First-principles data

We ran LDA on a (110)-oriented surface of Ag1 Ca5 (P4/mmm) (10.6 Å film) and found that its workfunction is 1.9 eV.

When the (110) surface of VWFe2 (P4/mmm) (5.8 Å film) is calculated with r2SCAN (remark: doubtful), the workfunction is 4.6 eV.

We ran LDA on a (100)-oriented surface of As1 Cr2 (P4/nmm) (7.0 Å film) and found that its workfunction is 4.7 eV.

When a (101)-oriented surface of Nb4 Si3 Ta1 (I4/mcm) (9.0 Å film) is calculated with r²SCAN+SOC, the workfunction is 4.0 eV.

We ran PBEsol on a (100)-oriented surface of Co2 Fe1 Pt1 (I-4m2) (7.2 Å film) and found that its workfunction is 4.9 eV.

When a (11-20)-oriented surface of Ca5 Mg1 (P-6m2) (7.6 Å film) is calculated with r²SCAN+D3(BJ)-ATM, the workfunction is 2.7 eV.

When a (100)-oriented surface of In5 N2 P2 Sb1 (I-4m2) (7.8 Å film) is calculated with PBEsol, the workfunction is 4.2 eV.

We ran optB86b-vdW on a (101)-oriented surface of Co5 Cr1 Ga4 (P4/mmm) (8.3 Å film) and found that its workfunction is 4.4 eV.

When a (001)-oriented surface of Fe2 Ni2 Pd1 Pt2 (C2/m) (11.7 Å film) is calculated with rMS-RPBEl, the workfunction is 4.2 eV.

We ran N12 on a (110)-oriented surface of Ag1 Sr5 Zn4 (P4/mmm) (8.1 Å film) and found that its workfunction is 2.4 eV.

When a (100) surface slab of Au1 Y1 (about 11 Å thick, with Pd for the outermost Au) is calculated with LDA, the workfunction is 3.0 eV.

We ran r2SCAN on a neutral Te vacancy in a sheet of Zr2Se3Te (36-atom cell) (remark: doubtful) and found that its workfunction is 4.9 eV.

When a (11-20)-oriented surface of Ag1 Al3 Ni2 (P3m1) (6.9 Å film) is calculated with GAM, the workfunction is 4.1 eV.

When a (110)-oriented surface of half-Heusler YbPtSb (11.5 Å film) is calculated with r²SCAN+SOC, the workfunction is 3.7 eV.

We ran MS-B86bl on a (11-20)-oriented surface of C1 Nb1 Ta1 (P3m1) (4.7 Å film) and found that its workfunction is 3.3 eV.

We ran PBEsol on the (10-10) surface of Hf2NiAsP (P63/mmc) (9.8 Å film) and found that its workfunction is 3.9 eV.

When the (010) surface of Y6Bi3TeSe2 (C2/m) (12.8 Å film) is calculated with r²SCAN+SOC, the workfunction is 3.2 eV.

We ran PBEsol on a (010) surface slab of Al1 Ga2 Mg3 (about 7 Å thick ({001} on the underlying tetragonal axes), with In for the outermost Mg) and found that its workfunction is 4.2 eV.

We ran LDA on the (001) surface of BaRh4Sn6 (I-42m) (14.4 Å film) and found that its workfunction is 4.3 eV.

When a (100) surface slab of Ag1 In1 (about 13 Å thick (on the ordered crystal's own axes), with Sn for the outermost In) is calculated with r2SCAN, the workfunction is 4.2 eV.

When a (001) surface slab of Ag1 Fe2 Pd6 (about 8 Å thick (on the ordered crystal's own axes), with Co for the outermost Fe) is calculated with PBEsol, the workfunction is 4.7 eV.

When a (10-10)-oriented surface of Ir1 Pt1 Ti1 (P63/mmc) (11.3 Å film) is calculated with r²SCAN+D3(BJ)-ATM+SOC, the workfunction is 3.8 eV.

We ran PBEsol on a (0001)-oriented surface of Mo4 Ti1 (R-3m) (18.1 Å film) and found that its workfunction is 4.1 eV.

We ran HISS on a (100)-oriented surface of Fe1 Hf4 (I4/m) (11.5 Å film) and found that its workfunction is 3.7 eV.